Calculated properties

According to r2SCAN meta-GGA, Zn3FeCr8S16 (R3m) has a mean Bader basin volume (Zn) of 13.3 Å³, a mean Bader basin volume (Fe) of 13.2 Å³, a mean Bader basin volume (Cr) of 9.6 Å³ and a mean Bader basin volume (S) of 23.0 Å³. According to r2SCAN meta-GGA, V6NiPd (Pm-3) has a mean Bader basin volume (V) of 11.5 Å³, a mean Bader basin volume (Ni) of 16.3 Å³ and a mean Bader basin volume (Pd) of 19.8 Å³. At the r²SCAN+rVV10 level, NaLiTl2Te2 (Ibam) shows a mean Bader basin volume (Na) of 9.6 Å³, a mean Bader basin volume (Li) of 4.1 Å³, a mean Bader basin volume (Tl) of 34.4 Å³ and a mean Bader basin volume (Te) of 48.6 Å³. According to r²SCAN+rVV10, Rb3Bi2Cl9 (P321) has a mean Bader basin volume (Rb) of 31.2 Å³, a mean Bader basin volume (Bi) of 19.9 Å³ and a mean Bader basin volume (Cl) of 35.2 Å³. At the r2SCAN meta-GGA level, YMg2Pd9 (P4/mmm) shows a mean Bader basin volume (Y) of 13.0 Å³, a mean Bader basin volume (Mg) of 5.4 Å³ and a mean Bader basin volume (Pd) of 18.5 Å³. At the r2SCAN meta-GGA level, K2PdRh2O6 (C2/m) shows a mean Bader basin volume (K) of 17.8 Å³, a mean Bader basin volume (Pd) of 11.8 Å³, a mean Bader basin volume (Rh) of 12.4 Å³ and a mean Bader basin volume (O) of 12.3 Å³. According to r2SCAN meta-GGA, Y2Sn5 (Pmmn) has a mean Bader basin volume (Y) of 17.2 Å³ and a mean Bader basin volume (Sn) of 30.3 Å³. According to r2SCAN meta-GGA, Nb5MoSb2 (P-4m2) has a mean Bader basin volume (Nb) of 16.2 Å³, a mean Bader basin volume (Mo) of 18.4 Å³ and a mean Bader basin volume (Sb) of 22.4 Å³.